| Compound | Symmetry | Functional | Remark | Result |
|---|---|---|---|---|
| C₁₆H₁₀Cu₃N₇S₃ | P1, #1 | r2SCAN+rVV10 shifted to the HSE06 gap | - | computed onset above band gap 0.07 eV; onset of direct absorption at 10 per μm 3.63 eV; direct absorption at 589 nm 0.00 per μm; efficiency of an ideal solar cell 0.5 μm thick by direct absorption 12.0 % |
| Cs₂AuBr₄ | P4/mmm, #123 | r2SCAN+rVV10 shifted to the HSE06 gap | - | computed onset above band gap 0.05 eV; onset of direct absorption at 10 per μm 1.45 eV; direct absorption at 589 nm 0.00 per μm; efficiency of an ideal solar cell 0.5 μm thick by direct absorption 11.9 % |
| Ag2UV2Se6 | C2/m | r2SCAN shifted to the HSE06 gap | - | computed onset above band gap 0.08 eV; onset of direct absorption at 10 per μm 1.10 eV; direct absorption at 589 nm 20 per μm; efficiency of an ideal solar cell 0.5 μm thick by direct absorption 26.7 % |
| Rb₆ZnCoO₅ | Cm, #8 | r2SCAN+U shifted to the HSE06 gap | - | computed onset above band gap 0.37 eV; onset of direct absorption at 10 per μm 3.93 eV; direct absorption at 589 nm 0.00 per μm; efficiency of an ideal solar cell 0.5 μm thick by direct absorption 8.2 % |
| Na₃Dy₂SbTe₆ | C2/m, #12 | r2SCAN+rVV10 shifted to the HSE06 gap | 4f levels left out | computed onset above band gap 0.12 eV; onset of direct absorption at 10 per μm 2.47 eV; direct absorption at 589 nm 0.00 per μm; efficiency of an ideal solar cell 0.5 μm thick by direct absorption 13.5 % |
| Sr11Ru4O24 | I41/a | r2SCAN shifted to the HSE06 gap | - | computed onset above band gap 0.07 eV; onset of direct absorption at 10 per μm 1.40 eV; direct absorption at 589 nm 4.8 per μm; efficiency of an ideal solar cell 0.5 μm thick by direct absorption 30.5 % |
| Li₃Ba₂USe₆ | C2/m, #12 | r2SCAN+rVV10 shifted to the HSE06 gap | - | computed onset above band gap 0.23 eV; onset of direct absorption at 10 per μm 2.64 eV; direct absorption at 589 nm 0.00 per μm; efficiency of an ideal solar cell 0.5 μm thick by direct absorption 15.0 % |
| Rb₂Tl₃NpO₆ | C2/m, #12 | r2SCAN shifted to the HSE06 gap | - | computed onset above band gap 0.93 eV; onset of direct absorption at 10 per μm 4.10 eV; direct absorption at 589 nm 0.00 per μm; efficiency of an ideal solar cell 0.5 μm thick by direct absorption 3.6 % |
| RbBaNpS₄ | I4mm, #107 | r2SCAN+rVV10 shifted to the HSE06 gap | - | computed onset above band gap 0.04 eV; onset of direct absorption at 10 per μm 1.72 eV; direct absorption at 589 nm 16 per μm; efficiency of an ideal solar cell 0.5 μm thick by direct absorption 30.4 % |
| Fe2InSnO6 | P1 | r2SCAN+U shifted to the HSE06 gap | - | computed onset above band gap 1.43 eV; onset of direct absorption at 10 per μm 2.89 eV; direct absorption at 589 nm 0.23 per μm; efficiency of an ideal solar cell 0.5 μm thick by direct absorption 7.7 % |
| ordered SnSe₀.₅S₀.₅ | Pmn2₁, #31 | r2SCAN+rVV10 shifted to the HSE06 gap | - | computed onset above band gap 0.45 eV; onset of direct absorption at 10 per μm 1.96 eV; direct absorption at 589 nm 20 per μm; efficiency of an ideal solar cell 0.5 μm thick by direct absorption 20.4 % |
| K₅CuPoO₂ | P4/mmm, #123 | r2SCAN+rVV10 shifted to the HSE06 gap | - | computed onset above band gap 0.53 eV; onset of direct absorption at 10 per μm 3.95 eV; direct absorption at 589 nm 0.00 per μm; efficiency of an ideal solar cell 0.5 μm thick by direct absorption 5.9 % |
| Rb2LiNp2S6 | C2/m | r2SCAN+rVV10 shifted to the HSE06 gap | - | computed onset above band gap 0.01 eV; onset of direct absorption at 10 per μm 1.02 eV; direct absorption at 589 nm 3.7 per μm; efficiency of an ideal solar cell 0.5 μm thick by direct absorption 30.9 % |
| AgCoF₆ | P1̄, #2 | r2SCAN+U+rVV10 shifted to the HSE06 gap | - | computed onset above band gap 0.00 eV; onset of direct absorption at 10 per μm 2.38 eV; direct absorption at 589 nm 0.00 per μm; efficiency of an ideal solar cell 0.5 μm thick by direct absorption 17.7 % |
| RbCaMnCl6 | C2 | r2SCAN+U+rVV10 shifted to the HSE06 gap | - | computed onset above band gap 0.05 eV; onset of direct absorption at 10 per μm 2.67 eV; direct absorption at 589 nm 1.0 per μm; efficiency of an ideal solar cell 0.5 μm thick by direct absorption 11.3 % |
| Ba₂Pb | Pnma, #62 | r2SCAN shifted to the HSE06 gap+SOC | - | computed onset above band gap 0.07 eV; onset of direct absorption at 10 per μm 1.01 eV; direct absorption at 589 nm 55 per μm; efficiency of an ideal solar cell 0.5 μm thick by direct absorption 3.4 % |
| β-FeP4 | C2/c | r2SCAN shifted to the HSE06 gap | - | computed onset above band gap 0.17 eV; onset of direct absorption at 10 per μm 2.18 eV; direct absorption at 589 nm 7.7 per μm; efficiency of an ideal solar cell 0.5 μm thick by direct absorption 22.7 % |
| Cd₂SnSiP₄ | I4̄, #82 | r2SCAN shifted to the HSE06 gap | - | computed onset above band gap 0.10 eV; onset of direct absorption at 10 per μm 2.68 eV; direct absorption at 589 nm 1.6 per μm; efficiency of an ideal solar cell 0.5 μm thick by direct absorption 20.5 % |
| Ca2TaVO6 | P21/c | r2SCAN+U shifted to the HSE06 gap | - | computed onset above band gap 0.26 eV; onset of direct absorption at 10 per μm 2.96 eV; direct absorption at 589 nm 0.00 per μm; efficiency of an ideal solar cell 0.5 μm thick by direct absorption 4.4 % |
| RbLiPa₂S₅ | I4/mcm, #140 | r2SCAN shifted to the HSE06 gap | - | computed onset above band gap 0.00 eV; onset of direct absorption at 10 per μm 0.87 eV; efficiency of an ideal solar cell 0.5 μm thick by direct absorption 26.5 % |
| Ba3MgRuIrO9 | P-3m1 | r2SCAN shifted to the HSE06 gap | - | computed onset above band gap 0.11 eV; onset of direct absorption at 10 per μm 1.49 eV; efficiency of an ideal solar cell 0.5 μm thick by direct absorption 30.4 % |
| ordered WTe₀.₅Se₁.₅ | P3m1, #156 | r2SCAN+rVV10 shifted to the HSE06 gap | - | computed onset above band gap 0.51 eV; onset of direct absorption at 10 per μm 2.03 eV; direct absorption at 589 nm 16 per μm; efficiency of an ideal solar cell 0.5 μm thick by direct absorption 20.8 % |
| BaSb(PO₄)₂ | P3̄, #147 | r2SCAN shifted to the HSE06 gap | - | computed onset above band gap 0.20 eV; onset of direct absorption at 10 per μm 3.96 eV; direct absorption at 589 nm 0.00 per μm; efficiency of an ideal solar cell 0.5 μm thick by direct absorption 2.3 % |
| CeY₂S₅ | Cmcm, #63 | r2SCAN+rVV10 shifted to the HSE06 gap | - | computed onset above band gap 0.15 eV; onset of direct absorption at 10 per μm 2.39 eV; direct absorption at 589 nm 1.9 per μm; efficiency of an ideal solar cell 0.5 μm thick by direct absorption 20.2 % |